Calculated properties

monoclinic Mg5Al3 (C2) | PET-OMat-S (machine-learned potential) | E_f: 0.03 eV atom⁻¹
Zr2VPd3Si3 (Amm2) | revTPSS | D(E) averaged from about 0.2 eV below to about 0.2 eV above E_F: 0.425 states/eV per atom | spin polarisation in the vicinity of the Fermi level: 7.87 % | maximum local spin moment: 1.091 μ_B
tetragonal LaTaO4 (I-4m2), uniaxial strain ε = +0.5% along [110] | HSE06@PBE | calculated VBM–CBM gap: 4.17 eV
tetragonal TiCd (P4/nmm) | GGA-PBEsol | D(E) averaged from about 0.2 eV below to about 0.2 eV above E_F: 0.612 states/eV per atom | average Fermi velocity: 3.566 10⁵ m/s